DFT results

Within transition-state theory on optB88-vdW//r2SCAN+rVV10, the reaction [C6H5N]H* + SiH(NMe2)3 → [C6H5N]SiH(NMe2)2* + HNMe2 (SiH(NMe2)3 = tris(dimethylamino)silane) at a full inhibitor layer of aniline (bound by aniline → C6H6N* + ½ H2; 1.9 per nm²) on bare Ru(0001) (1.57 nm² cell, gas at 10 Pa) (remark: not checked against measurements; other bonds change too; with estimated vibrations) is found to have a log10 of the net turnover frequency in s⁻¹ at 150 °C, neglecting competing reactions of -7.0, a log10 of the net turnover frequency in s⁻¹ at 250 °C, neglecting competing reactions of -6.4 and a log10 of the net turnover frequency in s⁻¹ at 350 °C, neglecting competing reactions of -6.0. The reaction APTES → C9H22NO3Si* + H* (by N-H scission, opening one of the surface's Si-O bonds; APTES = (3-aminopropyl)triethoxysilane) on non-crystalline SiO<sub>2</sub> with 4.1 surface OH groups per square nanometer (cell footprint 1.45 nm², gas pressure set to 10 Pa) was studied in transition-state theory on HSE06-D3(BJ)//r2SCAN+rVV10 (remark: r2SCAN+rVV10 missed its lab check on sticking probabilities; a lower path may exist; one patch of a glass that a learned potential made; the product can fall back, so it assumes a further step that takes 1 s; the slab has a lower form; with estimated vibrations), where its log10 of the net turnover frequency in s⁻¹ at 150 °C, neglecting competing reactions equals -4.7, its log10 of the net turnover frequency in s⁻¹ at 250 °C, neglecting competing reactions equals -4.8, its log10 of the net turnover frequency in s⁻¹ at 350 °C, neglecting competing reactions equals -6.8 and its log10 of the net turnover frequency in s⁻¹ at 450 °C, neglecting competing reactions equals -8.3. Within transition-state theory on optB88-vdW//r2SCAN+rVV10, the reaction Ru(chd)(CO)3 → Ru(chd)(CO)2* + CO (Ru(chd)(CO)3 = tricarbonyl(1,3-cyclohexadiene)ruthenium) at a full inhibitor layer of butanal (bound by butanal → C4H8O*; 0.9 per nm²) on amorphous Si<sub>3</sub>N<sub>4</sub> surface with 4.3 NH<sub>2</sub> nm⁻² and 4.3 NH nm⁻² (cell footprint 1.16 nm², gas pressure set to 10 Pa) (remark: not checked against measurements; an unconfirmed saddle; its edge-sharing tetrahedra may be unusually reactive; one patch of a glass that a learned potential made; the slab has a lower form; with estimated vibrations) is found to have a log10 of the net turnover frequency in s⁻¹ at 150 °C, neglecting competing reactions of -7.9, a log10 of the net turnover frequency in s⁻¹ at 250 °C, neglecting competing reactions of -6.6 and a log10 of the net turnover frequency in s⁻¹ at 350 °C, neglecting competing reactions of -5.7. Within transition-state theory on r2SCAN+rVV10, the reaction WOCl4 → WOCl3* + Cl* at a full inhibitor layer of butanethiol (bound by BuSH → C4H9* + S* + ½ H2; 2.7 per nm²) on bare W(110) surface (cell footprint 1.48 nm², gas pressure set to 10 Pa) (remark: not checked against measurements; an unconfirmed saddle; each molecule is taken to wait as the bound ion; the adsorbed precursor is ionized, so this holds only at about one per cell; the inhibitors move aside, over an unknown barrier; the product can fall back, so it assumes a further step that takes 1 s; the top may be a constrained point on the way into the layer; with estimated vibrations) is found to have a log10 of the net turnover frequency in s⁻¹ at 250 °C, neglecting competing reactions of 4.0, a log10 of the net turnover frequency in s⁻¹ at 400 °C, neglecting competing reactions of 3.4 and a log10 of the net turnover frequency in s⁻¹ at 550 °C, neglecting competing reactions of 0.3.